First-principles data

With r²SCAN+rVV10, we obtain for SrMg3I8 (R-3m, no. 166) a mean Bader charge (Sr) of 1.51 e, a mean Bader charge (Mg) of 1.68 e and a mean Bader charge (I) of -0.82 e.
With r²SCAN, we obtain for CaZnP (C2/m, no. 12) a shear modulus of 33.6 GPa, a Young's modulus of 85.5 GPa, a Poisson ratio of 0.27, a density of 3.58 g/cm³, a hydrostatic bulk modulus of 61.9 GPa and a universal anisotropy index of 0.96.
With r²SCAN, we obtain for Sc6GaP2Se3 (C2/m, no. 12) a permittivity at 633 nm (ε1) of 2.6 and a permittivity at 633 nm (ε2) of 9.3.
Calculations on Hf6SnBi (Pm-3) with r²SCAN yield an absorption of a small sphere in water (400 to 700 nm) of 15 μm²/μm³ and an absorption of a small sphere in water (700 to 1350 nm) of 5.7 μm²/μm³.
Calculations on MgRhIr2 (Imm2, no. 44) with r²SCAN yield a unscreened plasma energy of free electrons of 5.63 eV, a least unscreened plasma energy over polarisations of 3.68 eV, a plasmonic quality −ε1/ε2 at 633 nm of 0.24, a sunlight absorbed by an opaque piece of 32 %, a daylight through a 10 nm film of 13 % and a width of hyperbolic range of 0.00 eV.
Calculations on MnRu6Ga5 (Cmmm, no. 65) with r²SCAN yield a shear modulus of 111 GPa, a Young's modulus of 285 GPa, a Poisson ratio of 0.29, a density of 10.4 g/cm³, a hydrostatic bulk modulus of 224 GPa and a universal anisotropy index of 0.31.
With r²SCAN, we obtain for ScAu2Al2 (P4/nmm, no. 129) a width of hyperbolic range of 0.00 eV and a mean interband ε2 from 800 to 2500 nm of 27.
With r²SCAN+rVV10, we obtain for K2SrMgBr6 (P2_1/c, no. 14) a calculated band gap of 5.11 eV.
Calculations on SrAuIn (Pnma, no. 62) with r²SCAN yield an elastic constant (C44) of 38.1 GPa, an elastic constant (C55) of 16.3 GPa and an elastic constant (C66) of 16.6 GPa.
With r²SCAN, we obtain for YSc2IO8 (Cmmm, no. 65) a calculated least direct gap with spin-orbit coupling of 2.34 eV.
With r²SCAN, we obtain for ZrTiCS (P-6m2, no. 187) an electrons per atom (filled shells, Zr 4d) of 3.0, a band centre from the Fermi level (filled shells, Zr 4d) of -3.73 eV, an electrons per atom (filled shells, Ti 3d) of 2.8, a band centre from the Fermi level (filled shells, Ti 3d) of -3.09 eV, an electrons per atom (filled shells, C 2p) of 3.4 and a band centre from the Fermi level (filled shells, C 2p) of -3.55 eV.
Calculations on RbErZnTe3 (Cmcm) with r²SCAN+rVV10 shifted to the HSE06 gap yield a refractive index at 589 nm (along a) of 2.94, a refractive index at 589 nm (along b) of 2.64 and a refractive index at 589 nm (along c) of 2.88.
Calculations on ordered Sr0.5Ca0.5Ga (Cmcm, no. 63) with r²SCAN yield a mean Bader charge (Sr) of 1.29 e, a mean Bader charge (Ca) of 1.34 e and a mean Bader charge (Ga) of -1.32 e.
With r²SCAN, we obtain for TiNbB2 (Amm2, no. 38) a plasma frequency of 4.76 eV, a rms Fermi velocity of 4.88 ×10⁵ m/s, a resistivity times mean free path of 11.3 ×10⁻¹⁶ Ω m², a lowest plasma frequency of 3.53 eV, a highest plasma frequency of 6.48 eV and a resistivity times mean free path along best axis of 6.26 ×10⁻¹⁶ Ω m².
With r²SCAN+rVV10, we obtain for RbCu2Sc3Te6 (C2/m, no. 12) a quadrupole coupling size (Cu) of 7.38 MHz and a highest NQR line (Cu) of 3.89 MHz.
With r²SCAN shifted to the HSE06 gap, we obtain for double perovskite Sr2LaBiO6 a refractive index at long wavelengths of 1.99, an electronic permittivity of 3.95, a refractive index at 589 nm of 2.04, a birefringence at long wavelengths of 0.021, a birefringence at 589 nm of 0.023 and a Abbe number of 24.